Relaxed structures from a DFT study of Ni on Si's site at the threading edge (a-type) dislocation in SiC (P63mc)

They can include metastable forms and reference structures, such as a clean host or a free molecule. Learned potentials proposed many of the starting structures, and made any amorphous part.

The defect in the dipole's cell (C240NiSi239, charge +1, net moment 1 μB), relaxed in r2SCAN:
480
Lattice="13.9724 -16.1839 0.0157 16.7774 16.1839 -0.0009 0 0 10.0766" pbc="T T T"
Si 3.008 -3.273 0.005
Si 8.901 -3.332 0.009
Si 11.848 -3.2 0.009
Si 14.89 -3.148 0.009
Si 18.025 -3.052 0.01
Si 9.946 -0.524 0.008
Si 12.96 -0.447 0.009
Si 16.019 -0.391 0.015
Si 23.341 -0.289 0.029
Si 4.053 2.109 0.011
Si 7.65 2.099 0.024
Si 10.849 2.243 0.005
Si 9.009 4.915 0.002
Si 16.811 13.044 0
Si 4.806 -0.775 0.077
Si 7.112 -0.803 0.111
Si 19.181 -0.256 0.116
C 5.956 -3.476 1.849
C 21.304 -3.199 1.848
C 23.706 -0.174 1.838
C 22.614 2.494 1.844
C 19.714 2.598 1.833
C 14.853 -13.966 1.898
C 13.502 -11.273 1.896
C 16.63 -11.315 1.907
C 10.443 -11.237 1.885
C 8.997 -8.596 1.881
C 12.041 -8.601 1.891
C 15.116 -8.589 1.9
C 18.226 -8.576 1.906
C 21.33 -8.541 1.909
C 7.481 -6.012 1.875
C 10.5 -5.964 1.887
C 13.527 -5.904 1.896
C 16.61 -5.848 1.901
C 19.731 -5.766 1.91
C 22.893 -5.755 1.906
C 8.904 -3.365 1.885
C 3.021 -3.269 1.887
C 11.848 -3.225 1.897
C 14.878 -3.166 1.901
C 18.002 -3.057 1.907
C 24.6 -3.068 1.907
C 7.294 -0.758 1.938
C 4.677 -0.685 1.926
C 1.841 -0.495 1.874
C 10.032 -0.544 1.887
C 12.97 -0.457 1.895
C 15.983 -0.396 1.901
C 26.57 -0.404 1.896
C 29.605 -0.443 1.896
C 4.112 2.095 1.897
C 7.509 2.058 1.905
C 10.777 2.215 1.896
C 13.879 2.297 1.888
C 28.531 2.256 1.889
C 16.848 2.4 1.87
C 25.537 2.351 1.875
C 5.821 4.815 1.894
C 8.978 4.889 1.902
C 12.102 4.976 1.894
C 15.155 5.038 1.884
C 24.198 5.028 1.874
C 18.149 5.111 1.873
C 21.182 5.135 1.872
C 22.723 7.646 1.874
C 10.467 7.676 1.893
C 13.56 7.701 1.888
C 16.608 7.717 1.882
C 19.649 7.688 1.877
C 21.198 10.212 1.873
C 18.175 10.327 1.882
C 12.051 10.391 1.887
C 15.136 10.377 1.885
C 16.817 13.029 1.887
C 13.761 13.063 1.889
C 19.016 -0.134 2.002
Si 13.225 -14.859 2.525
Si 11.931 -12.155 2.522
Si 15.023 -12.185 2.523
Si 10.506 -9.483 2.522
Si 13.566 -9.493 2.525
Si 16.667 -9.5 2.526
Si 19.786 -9.512 2.526
Si 8.998 -6.86 2.522
Si 5.946 -6.821 2.52
Si 12.027 -6.836 2.525
Si 15.087 -6.788 2.526
Si 18.195 -6.735 2.527
Si 21.318 -6.683 2.527
Si 4.448 -4.253 2.514
Si 7.452 -4.297 2.515
Si 10.417 -4.213 2.523
Si 13.403 -4.12 2.526
Si 16.493 -4.038 2.527
Si 26.131 -4.005 2.532
Si 19.672 -3.904 2.534
Si 22.944 -3.91 2.533
Si 5.976 -1.776 2.511
Si 8.726 -1.62 2.522
Si 3.193 -1.508 2.533
Si 11.568 -1.439 2.523
Si 14.555 -1.378 2.521
Si 17.65 -1.261 2.532
Si 24.948 -1.305 2.539
Si 28.027 -1.347 2.53
Si 5.723 0.969 2.47
Si 9.285 1.177 2.507
Si 2.38 1.253 2.505
Si 12.436 1.319 2.517
Si 15.467 1.387 2.517
Si 26.951 1.368 2.522
Si 24.001 1.513 2.519
Si 18.381 1.553 2.506
Si 21.127 1.787 2.549
Si 4.213 3.912 2.501
Si 7.421 3.895 2.502
Si 10.592 4.019 2.512
Si 13.678 4.09 2.517
Si 25.673 4.099 2.517
Si 16.691 4.162 2.514
Si 22.66 4.234 2.516
Si 19.673 4.301 2.511
Si 8.927 6.724 2.516
Si 12.032 6.78 2.517
Si 15.097 6.812 2.518
Si 18.125 6.845 2.517
Si 21.181 6.849 2.519
Si 24.232 6.765 2.518
Si 19.664 9.413 2.519
Si 10.476 9.498 2.514
Si 13.584 9.486 2.517
Si 16.638 9.471 2.519
Si 15.256 12.146 2.518
Si 18.267 12.076 2.52
Si 17.073 14.803 2.515
Ni 20.645 -0.311 3.463
C 5.956 -1.867 4.328
C 21.116 1.559 4.347
C 13.268 -14.865 4.424
C 11.946 -12.168 4.418
C 15.039 -12.187 4.423
C 10.507 -9.5 4.413
C 13.572 -9.501 4.421
C 16.675 -9.497 4.428
C 19.79 -9.519 4.435
C 8.996 -6.88 4.405
C 12.024 -6.851 4.416
C 5.941 -6.838 4.4
C 15.085 -6.796 4.426
C 18.206 -6.72 4.434
C 21.32 -6.676 4.436
C 4.442 -4.284 4.386
C 7.452 -4.33 4.391
C 10.412 -4.242 4.406
C 13.383 -4.137 4.421
C 16.478 -4.05 4.433
C 26.157 -4.012 4.434
C 22.96 -3.89 4.441
C 19.702 -3.832 4.442
C 8.75 -1.699 4.402
C 3.235 -1.531 4.407
C 11.522 -1.468 4.417
C 14.494 -1.404 4.418
C 28.07 -1.359 4.423
C 17.548 -1.31 4.419
C 24.996 -1.31 4.423
C 5.664 1.053 4.416
C 9.258 1.177 4.424
C 2.415 1.257 4.416
C 12.379 1.307 4.422
C 15.403 1.372 4.42
C 24.007 1.441 4.403
C 26.987 1.351 4.417
C 18.294 1.571 4.407
C 4.216 3.923 4.411
C 7.412 3.87 4.416
C 10.576 4.009 4.417
C 13.657 4.076 4.417
C 25.671 4.068 4.411
C 16.671 4.152 4.412
C 19.675 4.244 4.392
C 22.65 4.17 4.395
C 8.92 6.714 4.419
C 24.227 6.741 4.403
C 12.025 6.774 4.417
C 15.092 6.801 4.412
C 18.125 6.821 4.401
C 21.177 6.824 4.396
C 19.662 9.396 4.397
C 10.473 9.502 4.42
C 13.59 9.478 4.415
C 16.646 9.459 4.406
C 15.282 12.135 4.41
C 18.286 12.064 4.4
C 17.121 14.786 4.41
C 21.899 -1.101 4.453
Si 14.884 -13.971 5.047
Si 10.449 -11.255 5.044
Si 13.515 -11.282 5.043
Si 16.637 -11.317 5.041
Si 8.996 -8.61 5.042
Si 12.041 -8.614 5.044
Si 15.116 -8.597 5.044
Si 18.231 -8.578 5.047
Si 21.329 -8.55 5.047
Si 7.476 -6.033 5.041
Si 10.492 -5.984 5.043
Si 13.514 -5.918 5.045
Si 16.6 -5.858 5.048
Si 19.747 -5.744 5.047
Si 5.951 -3.523 5.046
Si 8.892 -3.423 5.049
Si 3.047 -3.284 5.034
Si 11.816 -3.245 5.044
Si 14.841 -3.181 5.047
Si 21.376 -2.935 5.041
Si 4.791 -0.703 5.002
Si 26.623 -0.415 5.047
Si 23.573 -0.299 5.015
Si 18.745 -0.101 5.039
Si 7.496 2.016 5.04
Si 4.112 2.109 5.022
Si 10.745 2.209 5.041
Si 28.564 2.244 5.046
Si 13.83 2.285 5.046
Si 25.548 2.306 5.047
Si 22.61 2.417 5.04
Si 19.708 2.518 5.046
Si 5.82 4.804 5.031
Si 8.966 4.866 5.029
Si 12.086 4.966 5.036
Si 15.137 5.03 5.041
Si 24.197 5.005 5.04
Si 18.147 5.087 5.04
Si 21.177 5.104 5.032
Si 22.717 7.631 5.039
Si 10.463 7.668 5.034
Si 13.56 7.693 5.037
Si 16.612 7.706 5.037
Si 19.649 7.676 5.037
Si 21.196 10.197 5.039
Si 18.186 10.319 5.035
Si 12.066 10.384 5.037
Si 15.151 10.368 5.037
Si 16.853 13.02 5.036
Si 13.803 13.056 5.035
Si 22.893 -5.751 5.05
Si 17.969 -3.07 5.059
Si 24.653 -3.071 5.056
Si 7.265 -1.02 5.097
Si 9.957 -0.562 5.065
Si 1.919 -0.504 5.057
Si 12.89 -0.47 5.051
Si 29.667 -0.452 5.054
Si 15.867 -0.391 5.058
Si 16.784 2.401 5.062
C 14.871 -13.967 6.941
C 13.507 -11.27 6.933
C 16.629 -11.308 6.936
C 10.442 -11.244 6.928
C 9.003 -8.582 6.921
C 12.039 -8.596 6.93
C 15.115 -8.587 6.937
C 18.232 -8.577 6.945
C 21.331 -8.545 6.946
C 7.482 -6.001 6.915
C 10.492 -5.948 6.924
C 13.518 -5.898 6.934
C 16.61 -5.849 6.944
C 19.744 -5.741 6.945
C 22.876 -5.726 6.947
C 5.952 -3.5 6.906
C 8.868 -3.351 6.914
C 3.04 -3.281 6.903
C 11.812 -3.22 6.928
C 14.856 -3.166 6.936
C 21.301 -2.846 6.947
C 5.132 -0.785 6.875
C 6.77 -0.809 6.89
C 2.039 -0.51 6.938
C 9.804 -0.548 6.942
C 12.867 -0.465 6.936
C 29.685 -0.45 6.94
C 15.907 -0.41 6.939
C 26.61 -0.416 6.935
C 18.94 -0.307 6.875
C 23.56 -0.329 6.904
C 4.111 2.114 6.926
C 7.585 2.09 6.937
C 10.793 2.23 6.936
C 28.549 2.25 6.933
C 13.872 2.295 6.936
C 25.528 2.308 6.928
C 16.86 2.362 6.942
C 22.628 2.533 6.893
C 19.745 2.567 6.902
C 5.831 4.798 6.932
C 8.993 4.903 6.924
C 12.107 4.988 6.928
C 15.162 5.033 6.927
C 18.16 5.112 6.914
C 24.204 5.05 6.915
C 21.182 5.167 6.897
C 10.466 7.688 6.929
C 13.565 7.707 6.927
C 16.613 7.723 6.919
C 19.647 7.706 6.911
C 22.722 7.667 6.913
C 21.195 10.221 6.911
C 18.181 10.335 6.915
C 12.051 10.401 6.931
C 15.145 10.385 6.924
C 16.847 13.032 6.919
C 13.779 13.068 6.924
C 17.995 -3.07 6.953
C 24.597 -3.058 6.951
Si 4.578 -2.493 7.545
Si 21.197 3.477 7.545
Si 16.526 -13.111 7.569
Si 13.365 -13.047 7.566
Si 11.995 -10.366 7.563
Si 15.085 -10.389 7.565
Si 18.228 -10.433 7.567
Si 8.966 -10.314 7.561
Si 7.488 -7.713 7.561
Si 10.52 -7.703 7.563
Si 13.566 -7.69 7.564
Si 16.659 -7.672 7.567
Si 19.772 -7.615 7.567
Si 22.873 -7.586 7.57
Si 5.955 -5.183 7.562
Si 8.96 -5.096 7.567
Si 11.964 -5.005 7.563
Si 15.018 -4.966 7.566
Si 18.126 -4.888 7.568
Si 24.487 -4.86 7.57
Si 21.303 -4.778 7.56
Si 7.34 -2.546 7.569
Si 10.242 -2.33 7.565
Si 13.251 -2.257 7.564
Si 16.32 -2.201 7.569
Si 26.26 -2.188 7.57
Si 19.497 -2.059 7.562
Si 23.074 -2.073 7.569
Si 3.759 0.34 7.566
Si 8.086 0.337 7.587
Si 0.567 0.447 7.559
Si 11.229 0.453 7.572
Si 14.286 0.516 7.574
Si 25.176 0.547 7.562
Si 28.221 0.484 7.569
Si 17.292 0.598 7.584
Si 22.334 0.84 7.55
Si 20.11 0.885 7.561
Si 5.841 2.927 7.57
Si 9.123 3.093 7.559
Si 12.273 3.195 7.563
Si 27.085 3.179 7.564
Si 15.312 3.26 7.572
Si 24.134 3.323 7.553
Si 18.249 3.386 7.559
Si 7.387 5.774 7.554
Si 10.517 5.865 7.555
Si 13.611 5.921 7.559
Si 16.64 5.974 7.558
Si 19.658 5.993 7.556
Si 22.715 5.956 7.557
Si 21.188 8.511 7.558
Si 12.019 8.601 7.556
Si 15.096 8.614 7.556
Si 18.141 8.593 7.556
Si 19.727 11.159 7.555
Si 13.634 11.288 7.555
Si 16.703 11.263 7.555
Si 18.424 13.902 7.555
Si 15.383 13.961 7.554
C 8.955 -10.308 9.443
C 7.491 -7.698 9.44
C 5.959 -5.152 9.433
C 8.978 -5.078 9.449
C 4.521 -2.479 9.428
C 7.398 -2.504 9.435
C 3.568 0.369 9.434
C 8.286 0.377 9.443
C 20.413 0.887 9.447
C 22.043 0.858 9.439
C 27.048 3.192 9.447
C 24.104 3.329 9.424
C 18.292 3.39 9.422
C 21.204 3.528 9.41
C 16.653 5.979 9.442
C 19.662 6.01 9.435
C 22.72 5.974 9.434
C 21.193 8.522 9.438
C 15.094 8.622 9.449
C 18.138 8.6 9.443
C 19.713 11.165 9.444
C 16.686 11.273 9.448
C 18.372 13.914 9.446
C 15.332 13.97 9.449
C 14.439 -15.724 9.458
C 16.496 -13.101 9.471
C 13.327 -13.036 9.46
C 11.982 -10.357 9.455
C 15.074 -10.381 9.465
C 18.228 -10.433 9.473
C 10.522 -7.695 9.451
C 13.569 -7.678 9.461
C 16.664 -7.664 9.468
C 19.771 -7.604 9.472
C 22.874 -7.578 9.473
C 11.981 -4.987 9.458
C 15.038 -4.95 9.464
C 18.142 -4.873 9.47
C 24.471 -4.851 9.47
C 21.303 -4.779 9.464
C 10.296 -2.305 9.454
C 13.306 -2.238 9.461
C 16.378 -2.183 9.468
C 26.205 -2.18 9.469
C 23.01 -2.076 9.486
C 19.563 -2.048 9.495
C 11.344 0.476 9.453
C 14.392 0.532 9.461
C 28.134 0.493 9.459
C 17.461 0.6 9.474
C 25.048 0.562 9.453
C 5.845 2.887 9.467
C 9.159 3.111 9.466
C 12.319 3.211 9.459
C 15.362 3.274 9.451
C 7.389 5.779 9.461
C 10.531 5.876 9.459
C 13.627 5.931 9.453
C 12.017 8.609 9.454
C 13.614 11.297 9.451
Si 22.578 2.539 10.05
Si 19.813 2.575 10.049
Si 14.822 -13.961 10.085
Si 13.488 -11.262 10.083
Si 16.613 -11.304 10.087
Si 10.427 -11.231 10.079
Si 8.998 -8.57 10.079
Si 12.036 -8.587 10.081
Si 15.111 -8.58 10.083
Si 18.229 -8.577 10.084
Si 21.331 -8.541 10.087
Si 7.483 -5.976 10.08
Si 10.501 -5.939 10.082
Si 13.528 -5.886 10.083
Si 16.617 -5.839 10.083
Si 19.741 -5.751 10.084
Si 22.88 -5.734 10.083
Si 5.952 -3.435 10.064
Si 24.569 -3.046 10.089
Si 21.294 -2.904 10.076
Si 1.909 -0.497 10.068
Si 26.514 -0.401 10.086
Si 29.603 -0.439 10.086
Si 13.93 2.309 10.08
Si 25.482 2.327 10.072
Si 28.502 2.26 10.08
Si 16.928 2.38 10.072
Si 5.83 4.795 10.071
Si 12.128 4.999 10.077
Si 15.182 5.047 10.076
Si 18.18 5.122 10.071
Si 24.191 5.057 10.071
Si 21.187 5.195 10.076
Si 10.475 7.692 10.073
Si 13.569 7.716 10.074
Si 16.617 7.731 10.075
Si 19.65 7.724 10.076
Si 22.728 7.683 10.076
Si 21.2 10.244 10.077
Si 18.171 10.342 10.076
Si 12.044 10.409 10.071
Si 15.134 10.393 10.074
Si 13.746 13.079 10.074

The defect in the dipole's cell (C240NiSi239, charge +1, net moment 1 μB), relaxed in r2SCAN:
480
Lattice="13.9724 -16.1839 0.0157 16.7774 16.1839 -0.0009 0 0 10.0766" pbc="T T T"
Si 3.006 -3.274 0.005
Si 8.898 -3.33 0.008
Si 11.845 -3.199 0.007
Si 21.297 -2.889 0.015
Si 9.941 -0.522 0.006
Si 12.954 -0.446 0.006
Si 16.012 -0.392 0.012
Si 26.503 -0.403 0.013
Si 4.053 2.11 0.01
Si 7.651 2.103 0.022
Si 10.849 2.246 0.003
Si 21.19 5.187 0.008
Si 4.802 -0.775 0.076
Si 7.106 -0.8 0.11
Si 19.162 -0.272 0.069
Si 23.318 -0.297 0.056
C 5.954 -3.477 1.848
C 14.853 -13.966 1.898
C 13.502 -11.274 1.897
C 16.633 -11.312 1.906
C 10.439 -11.244 1.889
C 8.999 -8.596 1.883
C 12.04 -8.603 1.892
C 15.117 -8.589 1.898
C 18.232 -8.565 1.903
C 21.332 -8.53 1.906
C 7.48 -6.013 1.876
C 10.5 -5.962 1.887
C 13.526 -5.904 1.894
C 16.61 -5.848 1.896
C 19.744 -5.734 1.904
C 22.885 -5.728 1.902
C 8.9 -3.362 1.884
C 3.019 -3.271 1.887
C 11.845 -3.223 1.895
C 14.876 -3.167 1.897
C 17.999 -3.066 1.898
C 24.599 -3.06 1.899
C 21.317 -2.967 1.904
C 7.285 -0.754 1.938
C 4.671 -0.687 1.926
C 1.835 -0.496 1.874
C 10.028 -0.541 1.885
C 12.967 -0.456 1.891
C 15.984 -0.399 1.899
C 26.537 -0.407 1.899
C 29.593 -0.444 1.897
C 19.007 -0.185 1.916
C 23.475 -0.25 1.941
C 4.115 2.095 1.895
C 7.514 2.063 1.904
C 10.781 2.219 1.894
C 13.886 2.297 1.886
C 25.522 2.328 1.881
C 28.527 2.253 1.891
C 16.869 2.381 1.872
C 19.764 2.536 1.86
C 22.611 2.489 1.86
C 5.824 4.82 1.891
C 8.98 4.895 1.9
C 12.105 4.98 1.892
C 15.165 5.031 1.885
C 24.2 5.025 1.879
C 18.169 5.088 1.878
C 21.185 5.123 1.88
C 22.723 7.641 1.878
C 10.467 7.687 1.891
C 13.564 7.7 1.886
C 16.616 7.708 1.883
C 19.652 7.682 1.879
C 21.198 10.209 1.874
C 18.176 10.323 1.882
C 12.051 10.396 1.884
C 15.137 10.374 1.884
C 16.815 13.028 1.886
C 13.759 13.064 1.886
Si 13.222 -14.86 2.525
Si 11.93 -12.158 2.524
Si 15.024 -12.184 2.522
Si 10.504 -9.487 2.524
Si 13.567 -9.494 2.525
Si 16.671 -9.494 2.524
Si 19.789 -9.504 2.522
Si 8.998 -6.861 2.523
Si 5.945 -6.825 2.521
Si 12.026 -6.837 2.524
Si 15.088 -6.789 2.523
Si 18.205 -6.717 2.521
Si 21.319 -6.665 2.521
Si 4.446 -4.256 2.514
Si 7.45 -4.297 2.515
Si 10.414 -4.212 2.521
Si 13.401 -4.121 2.523
Si 16.493 -4.042 2.52
Si 26.127 -3.996 2.527
Si 19.701 -3.851 2.516
Si 22.926 -3.865 2.515
Si 5.97 -1.778 2.51
Si 8.72 -1.616 2.521
Si 3.188 -1.51 2.532
Si 11.563 -1.438 2.52
Si 14.553 -1.38 2.514
Si 17.667 -1.278 2.502
Si 24.9 -1.288 2.53
Si 28.006 -1.345 2.528
Si 5.729 0.965 2.468
Si 9.288 1.183 2.505
Si 2.379 1.252 2.504
Si 12.439 1.321 2.513
Si 15.476 1.383 2.51
Si 26.943 1.363 2.524
Si 18.415 1.505 2.487
Si 23.973 1.482 2.519
Si 4.216 3.914 2.499
Si 7.424 3.9 2.499
Si 10.595 4.024 2.51
Si 13.683 4.091 2.515
Si 16.706 4.15 2.511
Si 25.666 4.086 2.521
Si 22.662 4.218 2.52
Si 19.696 4.254 2.518
Si 8.928 6.733 2.512
Si 12.033 6.787 2.515
Si 15.102 6.808 2.517
Si 18.134 6.829 2.519
Si 21.182 6.838 2.522
Si 24.234 6.761 2.521
Si 19.664 9.408 2.52
Si 10.47 9.516 2.509
Si 13.584 9.488 2.515
Si 16.64 9.465 2.518
Si 15.255 12.146 2.516
Si 18.265 12.074 2.52
Si 17.064 14.803 2.515
Ni 21.523 -0.89 2.556
Si 21.171 1.612 2.565
C 5.952 -1.868 4.327
C 21.986 -1.147 4.278
C 13.27 -14.866 4.425
C 11.949 -12.168 4.42
C 15.042 -12.187 4.423
C 10.509 -9.499 4.415
C 13.574 -9.5 4.42
C 16.678 -9.494 4.426
C 19.793 -9.514 4.431
C 8.998 -6.876 4.406
C 5.941 -6.838 4.402
C 12.024 -6.85 4.415
C 15.085 -6.795 4.423
C 18.209 -6.714 4.429
C 21.321 -6.668 4.43
C 4.44 -4.286 4.387
C 7.45 -4.33 4.391
C 10.409 -4.239 4.404
C 13.381 -4.136 4.417
C 16.477 -4.051 4.426
C 26.155 -4.007 4.43
C 22.958 -3.872 4.429
C 19.703 -3.825 4.43
C 8.744 -1.694 4.401
C 3.231 -1.532 4.406
C 11.517 -1.467 4.414
C 14.486 -1.408 4.411
C 28.067 -1.359 4.423
C 17.563 -1.328 4.394
C 25 -1.303 4.417
C 5.669 1.052 4.415
C 9.261 1.181 4.422
C 2.416 1.257 4.415
C 12.383 1.31 4.419
C 15.41 1.376 4.416
C 26.992 1.351 4.42
C 18.32 1.543 4.404
C 24.019 1.454 4.409
C 21.172 1.662 4.379
C 4.219 3.924 4.409
C 7.414 3.874 4.413
C 10.579 4.013 4.414
C 13.66 4.078 4.415
C 16.68 4.145 4.41
C 25.678 4.069 4.416
C 19.68 4.233 4.399
C 22.673 4.202 4.4
C 8.921 6.72 4.416
C 12.025 6.778 4.415
C 15.095 6.798 4.412
C 18.129 6.816 4.404
C 21.177 6.822 4.401
C 24.235 6.752 4.406
C 19.661 9.393 4.399
C 10.471 9.512 4.416
C 13.59 9.48 4.413
C 16.646 9.455 4.406
C 15.281 12.134 4.408
C 18.284 12.062 4.4
C 17.118 14.786 4.41
Si 14.886 -13.971 5.047
Si 10.453 -11.255 5.046
Si 13.517 -11.282 5.043
Si 16.64 -11.316 5.039
Si 9.001 -8.605 5.044
Si 12.042 -8.614 5.044
Si 15.117 -8.597 5.042
Si 18.234 -8.574 5.043
Si 21.33 -8.544 5.043
Si 7.476 -6.033 5.042
Si 10.493 -5.981 5.043
Si 13.513 -5.918 5.043
Si 16.599 -5.859 5.043
Si 19.75 -5.738 5.04
Si 22.89 -5.741 5.045
Si 5.949 -3.524 5.046
Si 8.888 -3.42 5.048
Si 3.045 -3.287 5.034
Si 11.813 -3.243 5.042
Si 14.839 -3.185 5.043
Si 17.973 -3.084 5.049
Si 21.361 -2.928 5.021
Si 4.786 -0.706 5.001
Si 12.881 -0.468 5.048
Si 26.622 -0.413 5.047
Si 23.582 -0.279 5.004
Si 7.498 2.019 5.037
Si 4.115 2.109 5.021
Si 10.746 2.213 5.038
Si 28.567 2.244 5.048
Si 13.83 2.29 5.044
Si 5.822 4.808 5.029
Si 8.967 4.871 5.026
Si 12.087 4.971 5.034
Si 15.143 5.028 5.04
Si 24.212 5.019 5.046
Si 18.156 5.082 5.043
Si 21.183 5.102 5.037
Si 22.719 7.63 5.041
Si 10.462 7.675 5.031
Si 13.562 7.695 5.036
Si 16.615 7.702 5.038
Si 19.651 7.674 5.039
Si 21.195 10.195 5.04
Si 18.186 10.316 5.036
Si 12.065 10.389 5.034
Si 15.151 10.367 5.035
Si 16.851 13.019 5.035
Si 13.802 13.058 5.032
Si 24.652 -3.061 5.051
Si 7.257 -1.016 5.096
Si 9.951 -0.559 5.063
Si 1.915 -0.505 5.056
Si 29.664 -0.452 5.053
Si 15.835 -0.381 5.053
Si 18.582 -0.086 5.138
Si 25.556 2.308 5.054
Si 16.794 2.402 5.057
Si 19.73 2.51 5.064
Si 22.646 2.466 5.055
C 14.871 -13.966 6.941
C 13.508 -11.27 6.933
C 16.631 -11.306 6.934
C 10.445 -11.245 6.931
C 9.005 -8.58 6.923
C 12.04 -8.596 6.93
C 15.116 -8.586 6.935
C 18.234 -8.572 6.941
C 21.333 -8.538 6.942
C 7.482 -6.001 6.916
C 10.492 -5.947 6.924
C 13.517 -5.898 6.932
C 16.608 -5.848 6.939
C 19.746 -5.732 6.939
C 22.875 -5.716 6.942
C 5.95 -3.5 6.907
C 3.038 -3.283 6.903
C 8.866 -3.349 6.914
C 11.809 -3.218 6.925
C 14.853 -3.165 6.932
C 17.992 -3.071 6.941
C 24.596 -3.054 6.945
C 21.298 -2.826 6.926
C 5.129 -0.785 6.875
C 6.767 -0.807 6.889
C 2.036 -0.51 6.938
C 9.8 -0.546 6.941
C 12.861 -0.464 6.933
C 29.681 -0.45 6.94
C 15.898 -0.408 6.932
C 26.604 -0.415 6.938
C 18.929 -0.311 6.9
C 23.549 -0.329 6.89
C 4.112 2.115 6.925
C 7.585 2.093 6.935
C 10.793 2.233 6.934
C 28.55 2.25 6.936
C 13.873 2.297 6.934
C 25.529 2.307 6.937
C 16.864 2.366 6.937
C 22.637 2.543 6.907
C 19.745 2.568 6.912
C 5.832 4.802 6.93
C 8.995 4.907 6.922
C 12.109 4.991 6.926
C 15.165 5.033 6.927
C 18.163 5.109 6.919
C 24.21 5.053 6.922
C 21.184 5.165 6.903
C 10.467 7.694 6.926
C 13.566 7.708 6.926
C 16.616 7.721 6.92
C 19.648 7.704 6.914
C 22.724 7.666 6.916
C 21.195 10.219 6.912
C 18.181 10.334 6.915
C 12.051 10.404 6.927
C 15.146 10.384 6.922
C 16.846 13.031 6.918
C 13.779 13.068 6.922
Si 4.575 -2.494 7.545
Si 22.333 0.844 7.546
Si 16.527 -13.109 7.568
Si 13.364 -13.047 7.567
Si 11.995 -10.366 7.565
Si 15.085 -10.389 7.564
Si 18.23 -10.429 7.565
Si 8.969 -10.313 7.566
Si 7.489 -7.714 7.563
Si 10.522 -7.702 7.564
Si 13.566 -7.69 7.563
Si 16.659 -7.671 7.563
Si 19.774 -7.609 7.563
Si 22.873 -7.578 7.567
Si 5.954 -5.183 7.563
Si 8.959 -5.095 7.567
Si 11.963 -5.004 7.562
Si 15.017 -4.967 7.562
Si 18.124 -4.889 7.562
Si 24.489 -4.855 7.565
Si 21.303 -4.766 7.557
Si 7.337 -2.545 7.569
Si 10.239 -2.328 7.564
Si 13.247 -2.256 7.561
Si 16.317 -2.203 7.564
Si 26.259 -2.187 7.567
Si 19.497 -2.074 7.556
Si 23.074 -2.066 7.563
Si 3.757 0.341 7.566
Si 8.082 0.339 7.585
Si 0.564 0.447 7.559
Si 11.224 0.456 7.57
Si 14.275 0.519 7.572
Si 25.165 0.543 7.569
Si 28.216 0.484 7.571
Si 17.264 0.613 7.594
Si 20.113 0.89 7.559
Si 5.841 2.93 7.568
Si 9.123 3.097 7.557
Si 12.273 3.199 7.561
Si 27.086 3.178 7.57
Si 15.313 3.263 7.57
Si 24.14 3.327 7.568
Si 18.255 3.386 7.57
Si 21.2 3.477 7.558
Si 7.388 5.78 7.551
Si 10.519 5.87 7.553
Si 13.613 5.923 7.558
Si 16.645 5.973 7.56
Si 19.663 5.991 7.561
Si 22.719 5.955 7.563
Si 21.189 8.509 7.56
Si 12.02 8.604 7.554
Si 15.099 8.614 7.556
Si 18.144 8.592 7.557
Si 19.727 11.158 7.556
Si 13.635 11.289 7.553
Si 16.704 11.263 7.554
Si 18.423 13.901 7.554
Si 15.382 13.961 7.552
C 8.956 -10.309 9.447
C 7.491 -7.699 9.443
C 5.959 -5.153 9.434
C 8.977 -5.077 9.449
C 4.519 -2.479 9.428
C 7.395 -2.502 9.435
C 3.566 0.37 9.434
C 8.283 0.379 9.442
C 20.404 0.879 9.435
C 22.034 0.852 9.436
C 24.102 3.326 9.436
C 18.3 3.382 9.434
C 21.203 3.519 9.421
C 16.661 5.974 9.445
C 19.667 6.006 9.439
C 22.721 5.97 9.439
C 21.194 8.52 9.441
C 15.099 8.619 9.448
C 18.14 8.598 9.444
C 19.713 11.163 9.445
C 13.616 11.297 9.449
C 16.687 11.272 9.448
C 18.371 13.913 9.445
C 15.331 13.969 9.448
C 14.435 -15.724 9.458
C 16.496 -13.1 9.471
C 13.325 -13.037 9.461
C 11.981 -10.358 9.456
C 15.075 -10.381 9.465
C 18.23 -10.428 9.471
C 10.523 -7.694 9.452
C 13.568 -7.678 9.46
C 16.664 -7.663 9.465
C 19.773 -7.595 9.468
C 22.875 -7.569 9.47
C 11.98 -4.986 9.457
C 15.036 -4.95 9.46
C 18.139 -4.874 9.463
C 21.303 -4.76 9.465
C 24.472 -4.848 9.465
C 10.293 -2.303 9.453
C 13.303 -2.237 9.458
C 16.374 -2.183 9.462
C 26.205 -2.181 9.465
C 19.558 -2.059 9.473
C 23.009 -2.075 9.475
C 11.341 0.478 9.45
C 14.386 0.531 9.458
C 28.127 0.492 9.461
C 17.443 0.603 9.461
C 25.026 0.552 9.471
C 5.847 2.89 9.466
C 9.16 3.115 9.464
C 12.32 3.213 9.457
C 27.044 3.189 9.453
C 15.366 3.272 9.45
C 7.391 5.784 9.458
C 10.533 5.882 9.457
C 13.631 5.931 9.452
C 12.02 8.612 9.452
Si 14.821 -13.961 10.085
Si 13.488 -11.263 10.084
Si 16.615 -11.302 10.085
Si 10.426 -11.234 10.082
Si 8.998 -8.571 10.082
Si 12.036 -8.588 10.082
Si 15.111 -8.58 10.082
Si 18.231 -8.571 10.081
Si 21.332 -8.533 10.083
Si 7.482 -5.977 10.081
Si 10.5 -5.938 10.082
Si 13.527 -5.886 10.08
Si 16.616 -5.839 10.078
Si 19.744 -5.739 10.08
Si 22.878 -5.721 10.08
Si 5.95 -3.436 10.063
Si 14.887 -3.149 10.08
Si 18.023 -3.055 10.076
Si 24.569 -3.043 10.081
Si 1.904 -0.498 10.068
Si 29.597 -0.44 10.087
Si 13.931 2.31 10.078
Si 25.476 2.322 10.081
Si 28.499 2.258 10.083
Si 16.931 2.378 10.074
Si 22.576 2.531 10.07
Si 19.822 2.557 10.07
Si 5.832 4.8 10.069
Si 9.011 4.92 10.076
Si 12.13 5.002 10.076
Si 15.188 5.046 10.076
Si 18.189 5.114 10.078
Si 24.193 5.054 10.08
Si 10.475 7.7 10.071
Si 13.572 7.717 10.073
Si 16.621 7.727 10.076
Si 19.653 7.72 10.079
Si 22.728 7.679 10.079
Si 21.2 10.241 10.078
Si 18.172 10.34 10.077
Si 12.045 10.412 10.068
Si 15.136 10.392 10.073
Si 16.81 13.043 10.076
Si 13.745 13.079 10.072
